Computed values

With HSE06 on r2SCAN+rVV10 geometries, we obtain for Hf0.5Zr0.5O2 (polar orthorhombic Pca2₁) doped with Mg on 3.12% of the cation sublattice and charge-balanced by vacancies on 1.56% of O sites ((111) thin film, in-plane biaxial strain +2%, one Zr16Hf15MgO63 quasirandom supercell, homogeneous ferroelectric switching along the Pbcm path in which O²⁻ penetrates the cation planes) (remark: not checked against measurements) a barrier height for polarization switching of 179.2 meV per formula unit.
Calculations on ferroelectric Pca21-phase HfO2 with uncompensated V_O (1.56% of O sites) ((111) film at 0% biaxial strain, Hf32O63 cell, uniform polarization reversal with the polar and spacer layers swapping roles) with DFT-LDA (remark: not checked against measurements; another path to the same state is lower) yield a barrier height for polarization switching of 119.5 meV per formula unit.
Calculations on wz-AlN with a cation-site B concentration of 16.7% (film orientation (0001), biaxial strain -1%, one Al40B8N48 SQS, switching path: uniform, via layered hexagonal) with r2SCAN meta-GGA (remark: not checked against measurements) yield a barrier height for polarization switching of 394.5 meV per formula unit and a ΔE(reversed − initial), same dopant site occupancy of 1.4 meV per formula unit.
With DFT-LDA, we obtain for polar orthorhombic (Pca21) ZrO2 with Ba on 3.12% of the cation sites and compensating vacancies on 1.56% of the O sites ((001) film at +2% biaxial strain, one quasi-random Zr31BaO63 cell, uniform polarization reversal with oxygen crossing the cation planes, through Pbcm) (remark: not checked against measurements) a barrier height for polarization switching of 125.8 meV per formula unit, a ΔE(reversed − initial), same dopant site occupancy of -0.1 meV per formula unit and a P_sp (half the switching charge along c) of 65.2 μC/cm2.
Calculations on polar orthorhombic (Pca21) Hf0.5Zr0.5O2 with Ti on 6.25% of the cation sites ((111) film at +2% biaxial strain, one quasi-random Hf15Zr15Ti2O64 cell, uniform polarization reversal with the polar and spacer layers swapping roles) with r2SCAN+rVV10 (remark: not checked against measurements; another path to the same state is lower) yield a barrier height for polarization switching of 49.9 meV per formula unit.
Calculations on Pca2₁ ZrO2 with In on 12.5% and Ta on 12.5% of the cation sites (zero stress, single Zr24In4Ta4O64 SQS, homogeneous polarization switching via Pbcm, O ions crossing the cation planes) with r2SCAN meta-GGA (remark: not checked against measurements) yield a barrier height for polarization switching of 138.6 meV per formula unit, a ΔE(reversed − initial), same dopant site occupancy of 1.9 meV per formula unit and a P_sp (half the switching charge along c) of 69.8 μC/cm2.
With r2SCAN meta-GGA, we obtain for V-doped polar orthorhombic (Pca2_1) HfO2 with V on 12.5% of the cation sites and compensating vacancies on 3.12% of the cation sites (unstressed, one Hf27V4O64 SQS, +P to −P along the lowest unconstrained path located, 32 f.u. switched) (remark: not checked against measurements) a barrier height for polarization switching of 27.8 meV per formula unit.
Calculations on Hf0.5Zr0.5O2 (polar orthorhombic Pca2₁) doped with Y on 6.25% of the cation sublattice and charge-balanced by vacancies on 1.56% of O sites ((111) film biaxially strained by -3%, one Hf15Zr15Y2O63 SQS, P reversal in 32 f.u., lowest path found, path unconstrained) with HSE06 on r2SCAN+rVV10 geometries (remark: not checked against measurements; the path passes a structure below both polar states; the saddle is unconfirmed) yield a barrier height for polarization switching of 18.9 meV per formula unit.
With DFT (PBEsol), we obtain for germanium-doped ZrO2 in the polar Pca2_1 phase, Ge on 6.25% of cation sites (biaxially strained (-1%) (111) film, single Zr30Ge2O64 SQS, coherent polarization reversal through the tetragonal structure) (remark: not checked against measurements) a barrier height for polarization switching of 14.0 meV per formula unit, a ΔE(reversed − initial), same dopant site occupancy of 3.4 meV per formula unit and a P_sp (half the switching charge along c) of 47.0 μC/cm2.
Calculations on polar orthorhombic (space group No. 29) HfO2 with Y on 6.25% of cation sites, compensating V_O on 1.56% and uncompensated V_O on 1.56% of O sites (stress-free, one Hf30Y2O62 SQS, homogeneous ferroelectric reversal along the tetragonal-mediated path) with DFT (PBEsol) (remark: not checked against measurements) yield a barrier height for polarization switching of 67.7 meV per formula unit, a ΔE(reversed − initial), same dopant site occupancy of 23.9 meV per formula unit and a P_sp (half the switching charge along c) of 49.8 μC/cm2.
With r2SCAN meta-GGA, we obtain for Pca21-phase Hf0.5Zr0.5O2 doped with 3.12% La and 3.12% Y (cation-site basis) and containing 1.56% compensating O vacancies (O-site basis) (unstressed, one Hf15Zr15LaYO63 SQS, +P to −P along the lowest unconstrained path located, 32 f.u. switched) (remark: not checked against measurements) a barrier height for polarization switching of 40.0 meV per formula unit.
Calculations on w-Al0.67Sc0.33N with Ca at 6.25% of the metal sites and charge-balancing vacancies at 2.08% of the N sites (unstressed, one Al29Sc16Ca3N47 SQS, +P to −P along the lowest unconstrained path located, 48 f.u. switched) with r2SCAN+rVV10 (remark: not checked against measurements) yield a barrier height for polarization switching of 62.3 meV per formula unit.
Calculations on wurtzite AlN with B on 8.33% of the cation sites ((0001) film at +2% biaxial strain, one quasi-random Al44B4N48 cell, uniform polarization reversal through the layered hexagonal structure) with DFT (PBEsol) (remark: not checked against measurements) yield a barrier height for polarization switching of 261.6 meV per formula unit and a ΔE(reversed − initial), same dopant site occupancy of 0.1 meV per formula unit.
Calculations on wurtzite AlN with Zn on 12.5% of the cation sites and compensating vacancies on 4.17% of the N sites (stress-free, one quasi-random Al42Zn6N46 cell, lowest unconstrained path found for polarization reversal in 48 formula units) with DFT (PBEsol) (remark: not checked against measurements) yield a barrier height for polarization switching of 76.4 meV per formula unit.
Calculations on polar orthorhombic (Pca21) ZrO2 with Ge on 12.5% of the cation sites, with the dopants filling adjacent cation planes in turn, normal to the polar phase's a axis (stress-free, Zr28Ge4O64 cell, uniform polarization reversal with oxygen crossing the cation planes, through Pbcm) with DFT (PBEsol) (remark: not checked against measurements) yield a barrier height for polarization switching of 161.6 meV per formula unit, a ΔE(reversed − initial), same dopant site occupancy of 1.9 meV per formula unit and a P_sp (half the switching charge along c) of 83.5 μC/cm2.
With DFT (PBEsol), we obtain for wz-AlN with a cation-site Nd concentration of 16.7% (zero pressure, single Al40Nd8N48 SQS realization, uniform (no nucleation or domain walls) switching through the layered hexagonal structure) (remark: not checked against measurements) a barrier height for polarization switching of 250.5 meV per formula unit, a ΔE(reversed − initial), same dopant site occupancy of 9.4 meV per formula unit and a P_sp (half the switching charge along c) of 120.6 μC/cm2.